Computed values

| crystal | symmetry | functional | remark | Pugh's ductility index (B/G) | longitudinal speed of sound [km/s] | S-wave velocity V$_S$ [km/s] | Debye velocity [km/s] | Debye temperature [K] | κ$_L$,min [W m-1 K-1] |
|---|---|---|---|---|---|---|---|---|---|
| CaPd$_2$Zn$_9$ | I4$_1$/amd, #141 | r2SCAN | metallic, and in good metals electrons carry most of the heat | 4.53 | 4.09 | 1.69 | 1.91 | 227 | 0.66 |
| CuSe3O9 | Cc | r2SCAN | - | 1.15 | 2.97 | 1.88 | 2.07 | 247 | 0.60 |
| PdTeSe$_3$ | P-1, #2 | r²SCAN+rVV10 | - | 1.82 | 2.72 | 1.53 | 1.70 | 169 | 0.36 |
| Ca$_2$Rh$_2$Sb | C2/c, #15 | r2SCAN | metallic, and in good metals electrons carry most of the heat | 2.36 | 4.48 | 2.33 | 2.61 | 278 | 0.65 |
| BaCa$_2$Te$_3$ | P-3m1, #164 | r²SCAN+rVV10 | - | 1.64 | 3.84 | 2.23 | 2.47 | 224 | 0.43 |
| KSn$_2$(AsO$_4$)$_3$ | R-3c, #167 | r2SCAN | - | 3.09 | 5.86 | 2.79 | 3.14 | 376 | 1.0 |
| SnP$_2$O$_6$F$_2$ | P-3, #147 | r²SCAN+rVV10 | - | 1.15 | 4.21 | 2.67 | 2.94 | 371 | 0.96 |
| Y$_4$MgRu$_2$Zn | R-3m, #166 | r2SCAN | metallic, and in good metals electrons carry most of the heat | 2.95 | 4.44 | 2.15 | 2.41 | 258 | 0.63 |
| Sc$_3$Ag$_3$Ge$_2$Si | P-62m, #189 | r2SCAN | metallic, and in good metals electrons carry most of the heat | 1.63 | 5.44 | 3.16 | 3.50 | 397 | 0.95 |
| Hf4FeRu3 | Pmmm | r2SCAN | metallic, and in good metals electrons carry most of the heat | 1.92 | 4.95 | 2.75 | 3.06 | 357 | 0.89 |
| YPt$_3$Al$_2$ | P6$_3$/mmc, #194 | r2SCAN | metallic, and in good metals electrons carry most of the heat | 2.13 | 4.59 | 2.47 | 2.75 | 318 | 0.80 |
| Ba3Cr2O8 | C2 | r²SCAN+U | - | 2.25 | 4.89 | 2.58 | 2.89 | 343 | 0.89 |
| CoPtTe4 | P2/m | r²SCAN+rVV10 | metallic, and in good metals electrons carry most of the heat | 1.79 | 3.32 | 1.88 | 2.09 | 216 | 0.48 |
| MnNbSe4 | P2/m | r²SCAN+rVV10 | metallic, and in good metals electrons carry most of the heat | 1.80 | 3.26 | 1.84 | 2.05 | 216 | 0.49 |
| CdSO4·H2O | P2_1/c, monoclinic | r2SCAN | - | 1.99 | 4.21 | 2.31 | 2.58 | 346 | 1.0 |
| Cu2Au4Zn3 | C2/m | r2SCAN | metallic, and in good metals electrons carry most of the heat | 5.10 | 3.57 | 1.41 | 1.60 | 193 | 0.58 |